First-principles data

| Formula | Space group | Case | Theory | Remark | ΔEf [eV] |
|---|---|---|---|---|---|
| Mo2VSe6 | No. 8 | neutral vanadium self-interstitial, 27-atom cell, from the pure elements | DFT-LDA | doubtful: it includes the strain energy of another functional's geometry | -0.3 |
| IrAgBi2O8 | No. 10 | neutral Ir-on-Bi antisite, 24-atom cell, from the pure elements | MACE-MPA-0 (machine-learned potential) | doubtful | 1.3 |
| YSc2Zn | P4mm | neutral Zn vacancy, 32-atom cell, from the pure elements | r2SCAN+SOC | doubtful: it includes the strain energy of another functional's geometry | 1.5 |
| La2Pd4ZnAl3 | C222 | neutral La vacancy, 30-atom cell, from the pure elements | r2SCAN+SOC | doubtful: it includes the strain energy of another functional's geometry | 3.7 |
| HfZrMoN3 | No. 186 | neutral Mo-on-Zr antisite, 48-atom cell, from the pure elements | HSE06 hybrid DFT | doubtful: it includes the strain energy of another functional's geometry | 2.8 |
| NaScBi2O6 | No. 146 | neutral O self-interstitial, 30-atom cell, from the pure elements | HSE06 hybrid DFT | - | 1.1 |
| RbLi2YCl6 | No. 148 | neutral Y-site vacancy, 40-atom cell, from the pure elements | r2SCAN+D3(BJ)-ATM | doubtful: it includes the strain energy of another functional's geometry | 14.1 |
| Mg2Nb2O7 | No. 2 | neutral O-site vacancy (site 5 of 7), 44-atom cell, from the pure elements | DFT (PBEsol) | - | 5.6 |
| VSe2H | - | neutral vanadium-site vacancy in a sheet, 48-atom cell, from the pure elements | PET-OMat-S (machine-learned potential) | - | 5.1 |
| NaFeAlH6 | No. 149 | neutral Fe-site vacancy, 72-atom cell, from the pure elements | r2SCAN meta-GGA | - | 3.6 |
| Sn2Ge3SiN8 | No. 160 | neutral Sn-site vacancy (6-fold site), 28-atom cell, from the pure elements | r2SCAN meta-GGA | - | 6.7 |
| InBi3Te4 | I4/mmm | neutral In vacancy, 40-atom cell, from the pure elements | MACE-MPA-0 (machine-learned potential) | - | 0.0 |